{"formula": "clean Ru(0001)", "case": "reaction HfCp(NMe2)3 → C11H22HfN3* + H* (by C-H scission; HfCp(NMe2)3 = (cyclopentadienyl)tris(dimethylamido)hafnium) at a full inhibitor layer of 1-octanethiol (bound by OctSH → C8H17S* + ½ H2; 5.7 per nm²), less one molecule per cell,, 1.57 nm² surface unit cell", "xc": "r2SCAN+rVV10", "remark": "not checked against measurements; from a constrained structure, not a true saddle; the inhibitors move aside, over an unknown barrier; the reference layer relaxed to a lower form", "ETS − E(separated reactants) [eV]": 3.07, "energy barrier with respect to the adsorbed state [eV]": 3.67, "increase in TS energy caused by the inhibitor, relative to the uninhibited surface, each at its best site [eV]": 6.12}
{"formula": "Cu2O(100) with 5.6 bridging OH per nm² (a model of copper's native oxide), carrying the product of Ru(cymene)(chd) → C16H21Ru* + H* (by C-H scission, and then H2O leaves to the gas, taking the surface's OH with it)", "case": "reaction Ru(cymene)(C6H7)* + H2 → Ru(C6H7)(H2)* + cymene (with the co-reactant's H-H bond parted), 1.43 nm² cell", "xc": "optB88-vdW//r2SCAN+rVV10", "remark": "not checked against measurements; a lower path may exist; crowded by its periodic images; from a constrained structure, not a true saddle; the precursor's own reaction is doubtful", "energy barrier with respect to the adsorbed state [eV]": 1.47}
{"formula": "methyl-terminated amorphous SiO2 with residual OH (2.8 Si-CH3 and 1.4 OH per nm²), a model of SiOCH", "case": "reaction O-H* + SiH(NMe2)3 → O-SiH(NMe2)2* + HNMe2 (SiH(NMe2)3 = tris(dimethylamino)silane) at a full inhibitor layer of (dimethylamino)trimethylsilane (bound by SiMe3(NMe2) + H* → SiC3H9* + C2H7N; 0.7 per nm²), 1.45 nm² surface unit cell", "xc": "HSE06-D3(BJ)//r2SCAN+rVV10", "remark": "not checked against measurements; one patch of a glass that a learned potential made; the slab may have a lower form", "ETS − E(separated reactants) [eV]": 1.33, "energy barrier with respect to the adsorbed state [eV]": 2.17, "increase in TS energy caused by the inhibitor, relative to the uninhibited surface, each at its best site [eV]": 1.72, "reaction energy from the separated reactants to the adsorbed products [eV]": -0.67, "ΔE, separated reactants → separated products [eV]": -0.41}
{"formula": "monoclinic HfO2(001) (aminated, bridging NH2: 3.8 nm⁻², bridging OH: 3.8 nm⁻²)", "case": "reaction [C6H6N]* + MoO2Cl2 → Cl* + [C6H6N]MoO2Cl at a full inhibitor layer of aniline (bound by aniline + NH2* → C6H6N* + NH3; 3.8 per nm²), less one molecule per cell,, surface cell area 1.06 nm², p = 10 Pa", "xc": "transition-state theory on rev-vdW-DF2//r2SCAN+rVV10", "remark": "not checked against measurements; in the adsorbed product the ligand only bridges to the surface; no saddle was found; the products lie above the transition state; the slab has a lower form; with estimated vibrations", "log10 of the net rate per site in s⁻¹ at 250 °C, ignoring competing reactions": 1.1, "log10 of the net rate per site in s⁻¹ at 400 °C, ignoring competing reactions": 1.9, "log10 of the net rate per site in s⁻¹ at 550 °C, ignoring competing reactions": 2.5}
{"formula": "clean Cu(111)", "case": "reaction Ru(EtCp)2 → Ru(EtCp)* + EtCp* (Ru(EtCp)2 = bis(ethylcyclopentadienyl)ruthenium) at a full inhibitor layer of p-toluidine (bound by toluidine → C7H8N* + ½ H2; 4.0 per nm²), 1.48 nm² surface unit cell", "xc": "rev-vdW-DF2//r2SCAN+rVV10", "remark": "not checked against measurements; a surface atom is drawn up, over an unknown barrier; from a constrained structure, not a true saddle; the inhibitors move aside, over an unknown barrier", "ETS − E(separated reactants) [eV]": 3.51, "energy barrier with respect to the adsorbed state [eV]": 4.07}
{"formula": "clean (100)-oriented TiN surface", "case": "reaction Y(MeCp)3 → Y(MeCp)2* + MeCp* (Y(MeCp)3 = tris(methylcyclopentadienyl)yttrium), surface cell area 1.16 nm², p = 10 Pa", "xc": "transition-state theory on r2SCAN+rVV10", "remark": "this method missed its lab check on sticking probabilities; a higher saddle may lie on the way; crowded by its periodic images; the path was followed in a higher electronic state", "log10 of the forward prefactor in s⁻¹ at 250 °C, with the adsorbed state as the initial state": 11.7}
{"formula": "clean W(110)", "case": "reaction [C3H5O]* + Hf(NMe2)4 → NMe2* + [C3H5O]Hf(NMe2)3* (Hf(NMe2)4 = tetrakis(dimethylamido)hafnium) at a full inhibitor layer of acetone (bound by acetone → C3H5O* + ½ H2; 4.7 per nm²), less one molecule per cell,, surface cell area 1.48 nm², p = 10 Pa", "xc": "transition-state theory on optB88-vdW//r2SCAN+rVV10", "remark": "not checked against measurements; an unconfirmed saddle; the product can fall back, so it assumes a further step that takes 1 s; with estimated vibrations", "log10 of the net rate per site in s⁻¹ at 150 °C, ignoring competing reactions": -15.4, "log10 of the net rate per site in s⁻¹ at 250 °C, ignoring competing reactions": -16.2, "log10 of the net rate per site in s⁻¹ at 350 °C, ignoring competing reactions": -16.8}
{"formula": "clean Mo(110)", "case": "reaction MoCl5 → MoCl4* + Cl* at a full inhibitor layer of FC6H4NH2 (bound by FC6H4NH2 → C6H5NF* + ½ H2; 2.6 per nm²), surface cell area 1.54 nm², p = 10 Pa", "xc": "transition-state theory on optB88-vdW//r2SCAN+rVV10", "remark": "not checked against measurements; from a constrained structure, not a true saddle; other bonds change too; the adsorbed precursor is ionized, so this holds only at about one per cell; the inhibitors move aside, over an unknown barrier; with estimated vibrations", "log10 of the net rate per site in s⁻¹ at 250 °C, ignoring competing reactions": 4.1, "log10 of the net rate per site in s⁻¹ at 400 °C, ignoring competing reactions": 3.9, "log10 of the net rate per site in s⁻¹ at 550 °C, ignoring competing reactions": 1.2}
{"formula": "a-Ta2O5 (4.7 OH/nm²)", "case": "MoCl5 adsorbed on a full inhibitor layer of trimethoxy(propyl)silane (bound by Si(nPr)(OMe)3 + H* → SiC5H13O2* + CH4O; 1.6 per nm²), less one molecule per cell,, 1.27 nm² surface unit cell", "xc": "optB88-vdW//r2SCAN+rVV10", "remark": "not checked against measurements; one patch of a glass that a learned potential made; the slab has a lower form", "adsorption energy for molecular (undissociated) adsorption, negative if favorable [eV]": -1.43}
{"formula": "clean Co(0001)", "case": "reaction HfCp2Cl2 → Hf(C5H5)2Cl* + Cl* (HfCp2Cl2 = dichlorobis(cyclopentadienyl)hafnium), 0.84 nm² surface unit cell", "xc": "r2SCAN+rVV10", "remark": "this method missed its lab check on barriers; a higher saddle may lie on the way; crowded by its periodic images; the adsorbed molecule has a nearly broken bond", "energy barrier with respect to the adsorbed state [eV]": 0.12}
{"formula": "hydroxylated monoclinic ZrO2 (-111) surface, 4.5 bridging OH/nm², with the reaction product of O-H* + MoOCl4 → O-MoOCl3* + HCl", "case": "reaction MoOCl3* + H2 → MoHCl3(OH)*, surface cell area 1.33 nm², p = 10 Pa", "xc": "transition-state theory on r2SCAN+rVV10", "remark": "not checked against measurements; with estimated vibrations", "log10 of the forward prefactor in s⁻¹ at 250 °C, with the adsorbed state as the initial state": 11.5, "log10 of the rate constant from the adsorbed state in s⁻¹ at 250 °C": -7.7}
{"formula": "model Ru native oxide: disordered RuO2 overlayer on Ru(0001), 3.8 OH per nm²", "case": "reaction [C6H6N]* + MoCl5 → Cl* + [C6H6N]MoCl4 at a full inhibitor layer of aniline (bound by aniline + OH* → C6H6N* + H2O; 3.8 per nm²), 1.57 nm² surface unit cell", "xc": "rev-vdW-DF2//r2SCAN+rVV10", "remark": "not checked against measurements; its electronic state is in doubt; one patch of a glass that a learned potential made", "ΔE, separated reactants → separated products [eV]": -0.02}
{"formula": "amorphous Si3N4 slab terminated by F (4.3 per nm²) and NH (4.3 per nm²)", "case": "reaction N-H* + Hf(OtBu)4 → N-Hf(OtBu)3* + tBuOH (Hf(OtBu)4 = tetrakis(tert-butoxo)hafnium), 1.16 nm² surface unit cell", "xc": "rev-vdW-DF2//r2SCAN+rVV10", "remark": "not checked against measurements; its edge-sharing tetrahedra may be unusually reactive; one patch of a glass that a learned potential made; the slab has a lower form", "reaction energy from the separated reactants to the adsorbed products [eV]": -0.96, "ΔE, separated reactants → separated products [eV]": -0.28, "by-product desorption energy [eV]": 0.68}
{"formula": "wurtzite CoO(0001) with 5.7 bridging OH per nm² (a model of native cobalt oxide)", "case": "reaction Mo(PhEt)2 → Mo(PhEt)* + PhEt (Mo(PhEt)2 = bis(ethylbenzene)molybdenum), 1.40 nm² surface unit cell", "xc": "r2SCAN+rVV10", "remark": "this method missed its lab check on barriers; a lower path may exist", "energy barrier with respect to the adsorbed state [eV]": 0.98, "ETS − E(separated reactants) [eV]": -0.14}
{"formula": "GaN(0001) with 0.75 ML OH + 0.25 ML H2O on the surface Ga atoms", "case": "reaction O-H* + Hf(NMe2)4 → O-Hf(NMe2)3* + HNMe2 (with further changes of bonds; Hf(NMe2)4 = tetrakis(dimethylamido)hafnium), 1.05 nm² surface unit cell", "xc": "rev-vdW-DF2//r2SCAN+rVV10", "remark": "not checked against measurements; the polar slab has an unscreened field; the slab has a lower form", "E(separated products) − E(separated reactants), with the surface annealed [eV]": -3.81}
{"formula": "bare TiSi2 (C54) (001)", "case": "reaction C4H9S* + H2 → BuSH + H* at a full inhibitor layer of butanethiol (bound by BuSH → C4H9S* + H*; 5.1 per nm²), surface cell area 1.57 nm², p = 10 Pa", "xc": "transition-state theory on r2SCAN+rVV10", "remark": "this method missed its lab check on layers' densities and losses; a higher saddle may lie on the way; the loss may only thin the layer; the slab has a lower form", "log10 of the net rate per site in s⁻¹ at 150 °C, ignoring competing reactions": -13.2, "log10 of the net rate per site in s⁻¹ at 250 °C, ignoring competing reactions": -9.1, "log10 of the net rate per site in s⁻¹ at 350 °C, ignoring competing reactions": -6.3, "log10 of the net rate per site in s⁻¹ at 450 °C, ignoring competing reactions": -4.4}
{"formula": "a-Al2O3 (7.2 OH/nm²)", "case": "reaction MoCl5 → MoCl4* + Cl* at a full inhibitor layer of phenylphosphonic acid (bound by PhPO3H2 + OH* → PC6H6O3* + H2O; 3.6 per nm²), 1.11 nm² surface unit cell", "xc": "rev-vdW-DF2//r2SCAN+rVV10", "remark": "not checked against measurements; one patch of a glass that a learned potential made; the slab has a lower form", "reaction energy from the separated reactants to the adsorbed products [eV]": 1.09}
{"formula": "Si(100)-(2×1) with H-Si-Si-H surface dimers (one H per dimer atom)", "case": "reaction MoO2Cl2 → MoOCl2* + O*, surface cell area 1.18 nm², p = 10 Pa", "xc": "transition-state theory on HSE06-D3(BJ)//r2SCAN+rVV10", "remark": "r2SCAN+rVV10 missed its lab check on sticking probabilities; a lower, reacted state exists; a spin crossing wasn't calculated; a structure isn't fully relaxed; the path was followed in a higher electronic state; with estimated vibrations", "log10 of the rate constant from the adsorbed state in s⁻¹ at 250 °C": 1.3}
{"formula": "W native oxide, modeled as a-WO3 with 4.1 OH/nm²", "case": "MoCl5 adsorbed on a full inhibitor layer of 3-hexyne (bound by hexyne + H* → C6H11*; 2.7 per nm²), 1.46 nm² surface unit cell", "xc": "r2SCAN+rVV10", "remark": "not checked against measurements; one patch of a glass that a learned potential made", "adsorption energy for molecular (undissociated) adsorption, negative if favorable [eV]": -0.77}
{"formula": "a-MoO3 with 4.1 OH/nm² (Mo native oxide model)", "case": "reaction [C4H9S]* + Ru(tmm)(CO)3 → [C4H9S]Ru(tmm)(CO)2* + CO (Ru(tmm)(CO)3 = tricarbonyl(trimethylenemethane)ruthenium) at a full inhibitor layer of butanethiol (bound by BuSH + OH* → C4H9S* + H2O; 4.1 per nm²), less one molecule per cell,, surface cell area 1.46 nm², p = 10 Pa", "xc": "transition-state theory on rev-vdW-DF2//r2SCAN+rVV10", "remark": "not checked against measurements; from a constrained structure, not a true saddle; one patch of a glass that a learned potential made; with estimated vibrations", "log10 of the net rate per site in s⁻¹ at 150 °C, ignoring competing reactions": -16.1, "log10 of the net rate per site in s⁻¹ at 250 °C, ignoring competing reactions": -13.1, "log10 of the net rate per site in s⁻¹ at 350 °C, ignoring competing reactions": -11.1}
{"formula": "pristine tetragonal W2N(001) adopting the β-Mo2N structure", "case": "bis(ethylcyclopentadienyl)ruthenium adsorbed on a full inhibitor layer of (dimethylamino)trimethylsilane (bound by SiMe3(NMe2) → SiC5H14N* + ½ H2; 2.0 per nm²), 1.46 nm² surface unit cell", "xc": "optB88-vdW//r2SCAN+rVV10", "remark": "not checked against measurements; its electronic state is in doubt; the slab has a lower form", "adsorption energy for molecular (undissociated) adsorption, negative if favorable [eV]": -1.25}
{"formula": "Si(100)-(2×1), with one H on each dimer atom versus amorphous Si3N4 with 4.3 NH2 and 4.3 NH per nm²", "case": "initial uptake of bis(acetylacetonato)dioxomolybdenum with no inhibitor, at 10 Pa precursor", "xc": "transition-state theory on optB88-vdW//r2SCAN+rVV10 (no better than guessing on published processes)", "remark": "r2SCAN+rVV10 missed its lab check on sticking probabilities; first steps on ideal surfaces, not a film's selectivity; one patch of a glass that a learned potential made; the slab has a lower form; this approach missed its lab check on selectivity; uptake on Si3N4 may be too low", "decadic logarithm of the rate of uptake on H-terminated Si normalised to that on Si3N4 (150 °C)": -2.4, "decadic logarithm of the rate of uptake on H-terminated Si normalised to that on Si3N4 (250 °C)": -2.8}
{"formula": "Si0.5Ge0.5(100) with Si–Ge dimers each carrying OH on the Si and H on the Ge, the OH alternating sides along the row", "case": "reaction O-H* + MoO2Cl2 → O-MoOCl2(OH)*, surface cell area 1.22 nm², p = 10 Pa", "xc": "transition-state theory on optB88-vdW//r2SCAN+rVV10", "remark": "r2SCAN+rVV10 missed its lab check on sticking probabilities; a lower, reacted state exists; one random arrangement of the alloy; with estimated vibrations", "log10 of the rate constant from the adsorbed state in s⁻¹ at 250 °C": 5.7}
{"formula": "bare (100)-oriented Ge surface reconstructed into a p(2×2) pattern of tilted dimers", "case": "reaction Si2H6 → SiH2(SiH3)* + H*, surface cell area 1.28 nm², p = 10 Pa", "xc": "transition-state theory on optB88-vdW//r2SCAN+rVV10", "remark": "r2SCAN+rVV10 missed its lab check on sticking probabilities; a lower path may exist; the product can fall back, so it assumes a further step that takes 1 s; the product may have a lower form", "log10 of the net rate per site in s⁻¹ at 150 °C, ignoring competing reactions": -0.8, "log10 of the net rate per site in s⁻¹ at 250 °C, ignoring competing reactions": -1.2, "log10 of the net rate per site in s⁻¹ at 350 °C, ignoring competing reactions": -2.8, "log10 of the net rate per site in s⁻¹ at 450 °C, ignoring competing reactions": -4.0}